Computed values

| Crystal | Space group | Case | Theory | Remark | Result |
|---|---|---|---|---|---|
| solid Ni(C14H20Si2) (C14H20Si2 has SMILES C[Si](C)(c1ccc[cH-]1)[Si](C)(C)[c-]1cccc1) | - | molecular crystal, space group P21/c, 8 formula units per primitive cell | rev-vdW-DF2 | - | volumetric mass density 1.394 g/cc; lattice constant along the unique axis 16.666 Å |
| bare (111)-oriented palladium surface | - | O atom (in C5MoO5; bonded to C and Mo) of reacted Mo(CO)6 (split into C5MoO5 (on Pd) and CO (on Pd)), coverage 0.95 per nm² | r2SCAN ΔSCF on r2SCAN+rVV10 geometries | its lab check passed, but had no case like this; other products may be lower | O 1s binding energy (referenced to the Fermi level, calibrated to one measured line) 531.10 eV |
| single Mn atom adsorbed on monolayer 1T-SnS$_2$ | - | - | transition-state theory on rev-vdW-DF2 | the same calculation in r2SCAN+rVV10 missed its lab check on barriers; a closer site of lower spin may have been missed; the prefactor is assumed, and may be tenfold off | single-path hopping rate in the most favorable direction at 25 °C 5.5e-06 s⁻¹; single-path hopping rate in the most favorable direction at 100 °C 0.029 s⁻¹; single-path hopping rate in the most favorable direction at 250 °C 560 s⁻¹; single-path hopping rate in the most favorable direction at 400 °C 140000 s⁻¹ |
| uncovered (110) surface of GeO$_2$ with the rutile structure | - | ordered monolayer of the alcohol C10H5F17O (R-OH → RO* + H*, R = 1H,1H,2H,2H-perfluorodecyl, H* on a surface anion) | BEEF-vdW on rev-vdW-DF2 geometries | this kind of calculation missed its lab check; sensitive to the slab's thickness; at one density or more, protons moved, so the layer isn't quite the equation's product | SAM packing density with the lowest energy per adsorbate (2.24 vs 2.8 vs 3.74) 2.80 molecules/nm² |
| Ba-doped tetragonal (P42/nmc) Hf$_{0.5}$Zr$_{0.5}$O$_2$ with Ba on 3.12% of cation sites and compensating vacancies on 1.56% of O sites | - | clamped to the polar phase's (001) plane at +1% biaxial strain, in its own lowest orientation, one quasi-random Zr16Hf15BaO63 cell | HSE06 on r2SCAN+rVV10 geometries | not checked against measurements; the tetragonal cell is distorted, and is tetragonal only on average | offset of the highest occupied level from that of the polar Pca2_1 film, aligned at the anions -0.06 eV; CBO with respect to the polar Pca21 film, aligned at the anions 0.34 eV |
| reaction SiF$_3$(N(CH$_3$)$_2$) + H$_2$O = CH$_3$(NHCH$_3$) + SiF$_3$(OH) (aqueous, as written) | - | undissociated molecules at 1 mol/L in pure water, no explicit solvent | DLPNO-CCSD(T)/CBS//B3LYP-D4 plus ωB97M-V/SMD solvation | checked against only a few measurements | ΔG$_{rxn}$ at 25 °C -49.2 kJ mol⁻¹ |
| (0001)-oriented wurtzite Al$_{0.67}$Sc$_{0.33}$N between shorted (110)-oriented molybdenum electrodes | - | 8 cation planes thick, ordered alloy with zigzag chains of the rarer cation, bcc Mo strained to fit the film, abrupt single-domain model, with W in place of the metal of the electrode's first plane at its top interface, polarized toward the top interface | r2SCAN+rVV10 | not checked against measurements | zero-field P$_z$ of the mid-film structure (layered hexagonal reference) 109.3 μC/cm²; electric flux density D at mid-thickness of the film 110.5 μC/cm²; strain normal to the interface at the film's mid-thickness, taking bulk with the same in-plane lattice as zero 0.4 %; bulk ⟨Δz⟩ (mean out-of-plane polar cation–anion offset) 0.50 Å |
| amorphous SrTiO3 | - | reaction Sr-O + H2 → Sr-H + H-O of one molecule with one Sr-O bond, at one 2.47 Å bond picked for a low product, with the attacked Sr bonded to 8 O, and the leaving O to 1 Ti and 2 Sr at angles of 102° and 117° to the bond | PBE0-D3(BJ) on r2SCAN+rVV10 geometries | a learned potential made the glass; reducing the cations instead may be far more favourable; the attacked bond doesn't fully break | calculated Γ-point band gap of the product supercell 5.09 eV |
| Sn-N bond-breaking reaction in wet etching of an oxidized tin nitride surface (modeled as the cluster Sn(OH)$_3$-NHSn(OH)$_3$) by aqueous HF | - | 3 further explicit waters, etchant at 1 mol/L, a path on which the metal first binds the new group | ωB97M-V/SMD//B3LYP-D4 | this method missed its lab check; includes the metal's uptake of water; the metal may hold too few waters; forms with a further bridge, which can be much lower, were left out | ΔG(INT) relative to isolated reactants (bond unbroken, new metal-bound group other than H₂O, T = 25 °C) -133.0 kJ mol⁻¹; ΔG‡ of the second TS (Sn–N scission with H transfer, 25 °C) measured from the separated reactants -63.8 kJ mol⁻¹; ΔG of the product complex vs. separated reactants (25 °C) -138.7 kJ mol⁻¹ |
| monoclinic HfO$_2$(001) hydroxylated to 7.6 bridged OH groups/nm² | - | C atom (in C11H24HfN3; bonded to H, 2 C and Hf; one of 5 alike) of reacted HfCp(NMe2)3 (turned into C11H24HfN3 (with H from the slab, on Hf and O)), coverage 0.95 per nm² | PBEsol ΔSCF on r2SCAN+rVV10 geometries | not checked against measurements; other products may be lower | C 1s core-level shift (CLS) referenced to the C atom with H, 2 C and Hf neighbors in an isolated HfCp(NMe2)3 molecule 0.04 eV |
| NiAl | Pm-3m | randomly placed Ar atoms on Al sites, 6.1 per 100 lattice sites, or 12% of the Al sites | GGA-PBEsol | the lattice partly rebuilt itself on relaxing; a cell changed shape, which a film might not allow | minimum Ar–Ar nearest-neighbor distance 2.70 Å; d$_{min}$(Ar–Al) 2.43 Å; d$_{min}$(Ar–Ni) 2.23 Å; minimum Al–Al nearest-neighbor distance 2.55 Å; d$_{min}$(Al–Ni) 2.22 Å; minimum Ni–Ni nearest-neighbor distance 2.28 Å |
| ordered Sc$_{0.125}$Al$_{0.875}$N | Cm | Al-site vanadium, an ordered alloy, on the 2a site with 4 N neighbours at a mean 1.91 Å | DD-RSH-CAM | - | minimum V–N interatomic distance in charge state +2 1.77 Å; distance of the V atom from the lattice site, charge +2 0.01 Å; minimum V–N interatomic distance in charge state +1 1.85 Å; distance of the V atom from the lattice site, charge +1 0.05 Å; minimum V–N interatomic distance in charge state 0 1.94 Å; distance of the V atom from the lattice site, charge 0 0.08 Å |
| monoclinic HfO2(010) between TiN(001) electrodes with 3.7 more O per nm² | - | Hf atom (bonded to 5 O at 1.94 to 2.25 Å and 1 H at 2.21 Å; bonded to the added H; 3.0 Å into the monoclinic HfO2(010) from the electrode's outer plane) at H on O's site (2.0 Å into the monoclinic HfO2(010) from the electrode's outer plane) in a stack | r2SCAN ΔSCF | atoms' shifts narrowly missed their lab check; one small model of the interface; a final state screened by an electron from the metal, up to 1 eV under the poorly screened one; the shift's zero is unsure by a few tenths of an eV; the frozen core made Hf's shifts 21% too large in test molecules | Hf 4f XPS chemical shift relative to the average binding energy 3–5.5 Å from the metal electrode in defect-free monoclinic HfO$_2$(010) -0.16 eV |
| Cl-doped GaN (P63mc, 2.78% of N sites substituted, 1.2×10²¹ cm⁻³) | - | periodic array of neutral dopants, at the undoped r2SCAN lattice, no spin-orbit coupling | TASK on r2SCAN geometries | not checked against measurements; the Fermi level is uncertain | Fermi level position with respect to the conduction band edge (E$_F$ − E$_c$) 1.745 eV |
| amorphous In-Ga-Zn oxide (In:Ga:Zn = 1:4:1) | - | Ga atom (bonded to 4 O at 1.82 to 1.86 Å) (the 3rd highest in coupling of 3 such), defect-free, quenched sample 3 | r²SCAN | such values missed their lab check; a learned potential made the glass | ⁷¹Ga quadrupolar coupling constant C_Q -7.7 MHz; asymmetry η$_Q$ of the quadrupole coupling tensor 0.33 |
| α-In$_2$Se$_3$-type monolayer of GaInS$_3$ (S-Ga-S-In-S from the bottom) | - | relaxed from a polar start, fourfold metal below and sixfold above | PBEsol with spin-orbit coupling | not checked against measurements | valence-band maximum (VBM) at Γ vs. vacuum above the slab -6.808 eV; E$_C$(Γ) − E$_{vac}$,top -5.911 eV |
| gaseous GaCl(OiPr) | - | name: chloro(isopropoxo)gallium | binary-encounter-Bethe (BEB) theory on G0W0 levels//ωB97X-D3(BJ) | not checked against measurements | incident electron energy at maximum ionization cross section 76 eV |
| reaction CoO(EtCp)* → Co(EtCp)* + O* on Co(0001) | - | - | harmonic transition-state theory on rev-vdW-DF2 | this method missed its lab check on barriers | log10(k$_1$/s⁻¹), forward step, T = 200 °C 8.1; log10(k$_1$/s⁻¹), forward step, T = 300 °C 9.0; log10(k$_1$/s⁻¹), forward step, T = 400 °C 9.6; log10 of the site-normalized backward rate constant in s⁻¹ at unit coverages, 300 °C 9.0 |
| decomposition of chemisorbed or physisorbed CH$_2$CHCC to surface-bound CHCHCC and H on Al/Ru-terminated RuAl(110) | - | - | rev-vdW-DF2 | this method missed its lab check | activation energy (E$_a$) relative to the adsorbed reactant state 0.21 eV |
| gas-phase reaction Ru(EtCp)(dmpd) + Si(NH2)4 → Ru(dmpd)(NH2) + Si(NH2)3(cyclo[C(CH2CH3)CHCHCHCH]) | - | second reactant: a molecular model of an amino group; surface modeled: silicon nitride; dmpd: 2,4-dimethylpentadienyl | r2SCAN-D4//ωB97X-D3(BJ) | not checked against measurements; another of the model's groups binds in the highest saddle, which may lie too low; a lower saddle may exist | H(TS) − ΣH(isolated starting reactants) at 298 K for step 2 of 2 on the singlet path 200.8 kJ mol⁻¹ |
| N dangling bond (two Si back-bonds) carrying added H in the interface region of Si$_3$N$_4$ on polar GaN | - | 4.6 Å into the amorphous Si3N4 from interface 2, the N face, (000-1), of GaN against Si3N4 | HISS | one site in one model; a lower structure may be missing; not checked against measurements | ΔE$_{rxn}$ for passivation at E$_F$ = (E$_C$ + E$_V$)/2 of GaN (molecular H$_2$ reservoir, negative = exothermic) -2.25 eV |
| bare TiN(100) | - | one impact of a neutral 5 eV Cl atom, incident along the normal, on a line that passes 1.08 Å from N at the top and 1.12 Å from Ti 0.2 Å below the top, slab at 0 K, depths below the host's highest atom, negative above it | r2SCAN molecular dynamics | one trajectory, not a mean | projectile KE after 91.7 fs 2.77 eV; projectile KE after 107.9 fs 2.34 eV; projectile KE after 128.3 fs 1.81 eV; projectile KE after 150.7 fs 1.45 eV; projectile KE after 173.1 fs 1.24 eV |
| HfAl$_2$O$_5$ in the amorphous state | - | one Ne atom, at one cell's bottleneck, in a ring of 3 Al, 1 Hf and 4 O atoms, centred 2.01 Å from the nearest atom of the undisturbed glass, closest contact Ne to O 2.18 Å | transition-state theory on r2SCAN+rVV10 | not checked against measurements; a learned potential made the glass; bonds of the glass change; uncertain by an order of magnitude or more; a real film may be far more permeable | cell-specific log10 permeability (mol/(m s Pa), dilute gas, T = 25 °C) -54.3; cell-specific log10 permeability (mol/(m s Pa), dilute gas, T = 200 °C) -39.5; cell-specific log10 permeability (mol/(m s Pa), dilute gas, T = 400 °C) -32.0 |
| oxygen vacancy with F added, close to the interface between Al$_2$O$_3$ and 4H-SiC(0001) | - | 0.8 Å into the amorphous Al2O3 from interface 1, the Si face, (0001), of 4H-SiC against Al2O3 | r²SCAN | one site in one model; includes a wider rearrangement of the stack; not checked against measurements | energy change on passivation with the atomic chemical potential set by F$_2$ molecules and the Fermi level at the center of the 4H-SiC bandgap (negative if energy is released) -5.45 eV; passivation energy E$_{pass}$ (HF in, 1/2 H$_2$ out, negative = exothermic) at midgap Fermi level of 4H-SiC -2.63 eV |
| clean monoclinic ZrO$_2$($\bar{1}$11) slab | - | surface Zr atom (bonded to 6 O, and to N of the adsorbate; 1.3 Å below the adsorbate-free surface's top heavy atom) beside intact adsorbed SiH2(NEt2)2, coverage 0.75 per nm² | r2SCAN ΔSCF on r2SCAN+rVV10 geometries | its lab check passed, but had no case like this; its calibration, in a metal, may not carry over; less sure for a transition metal in a compound | Zr 3d5/2 core-level binding energy (CLBE, from the surface's pre-adsorption vacuum level, aligned to one measured peak) 186.88 eV |
| BaTiO$_3$ (perovskite, 8 f.u. cell, 2 Sr in place of Ba, 2 Zr in place of Ti) | - | one quasi-random cell, stress-free, space group Cm, pseudocubic axes a ≤ b ≤ c, single domain at 0 K and fixed strain | GGA-PBEsol | the same calculation in r2SCAN+rVV10 missed its lab check; the cell is polar, so this may be a frozen ferroelectric's response | ⟨ε$_s$⟩ 50.5; static k-value in the a direction 59.5; zero-frequency dielectric constant for E ∥ b 59.5; c-axis static dielectric constant 32.4 |
| cubic Y2O3 | Ia-3 | vacancy of Y next to interstitial H, charge -1, spin 1/2, on the Y site with 6 O at a mean 2.28 Å, about C1 symmetry, nucleus: H with 1 O at 0.97 Å, part of the defect, 3.84 Å from the atom with the most spin | HSE | this charge is never the stable one | smallest-magnitude principal value of the ¹H hyperfine tensor -1.23 MHz; intermediate-magnitude principal value of the ¹H hyperfine tensor -1.43 MHz; ¹H HFC A$_{zz}$ (principal value of largest magnitude) 2.68 MHz |
| SiO$_2$ (amorphous, low density) | - | reaction Si-O + HCl → Si-Cl + H-O of one molecule with one Si-O bond, at one 1.62 Å bond picked for a low transition state, with the attacked Si bonded to 4 O, and the leaving O to 2 Si at an angle of 129° to the bond | r2SCAN on r2SCAN+rVV10 geometries | the same calculation in r2SCAN+rVV10 missed its lab check on reaction energies; the glass is a bond-switching model; the attacked bond doesn't fully break | reaction energy ΔE referenced to the isolated molecule and the bare glass, negative if favorable 0.69 eV |
| aluminum and niobium co-doped HfO$_2$, monoclinic P21/c polymorph, 6.25% and 6.25% of cation sites respectively | - | clamped to the polar phase's (001) plane at -2% biaxial strain, in its own lowest orientation, one quasi-random Hf28Al2Nb2O64 cell | r2SCAN+rVV10 | - | mean Bader net atomic charge on niobium 2.88 e |
| decomposition of chemisorbed or physisorbed Ti(CH$_3$)Cl$_2$ to surface-bound Ti(CH$_3$)Cl and Cl on Si/Ti-terminated Ti$_5$Si$_3$(0001) | - | - | optB88-vdW//rev-vdW-DF2 | the same calculation in rev-vdW-DF2 missed its lab check; the program warned about an electronic state | activation energy (E$_a$) relative to the adsorbed reactant state 0.38 eV |
| amorphous In-Ga-Zn oxide (In:Ga:Zn = 10:1:1) | - | O atom (bonded to 4 In; 3.33 Å from the defect) at an O vacancy holding two H (charge +2; as one H on metal and a hydroxyl; the missing O was bonded to 3 In and 1 Ga; nearest metals Ga at 1.8 Å, In at 2.2 Å, In at 2.5 Å, In at 2.8 Å and In at 3.6 Å) | HSE06 on r2SCAN geometries | such values missed their lab check; a learned potential made the glass; includes a lasting rearrangement of the glass; the sign means little, as η is near 1 | ¹⁷O quadrupole coupling constant (C_Q) 1.59 MHz |
| interstitial carbon near the interface of nitridated SiO$_2$ on 4H-polytype SiC(11$\bar{2}$0) | - | 7.3 Å into the 4H-SiC from interface 2, bonded to 1 C + 2 Si at charge +2, bonded to 1 C + 3 Si at charge -2 | HSE | one site in one model; this method missed its lab check | vertical transition level for charge +1 to 0 above the VBM of 4H-SiC 2.06 eV; Franck-Condon relaxation energy in charge state 0 after the vertical transition from +1 0.53 eV; vertical transition level for charge 0 to +1 above the VBM of 4H-SiC 1.04 eV; Franck-Condon relaxation energy in charge state +1 after the vertical transition from 0 0.49 eV; offset ΔQ of the potential energy minima in the configuration coordinate diagram, +1/0 1.1 amu^½ Å |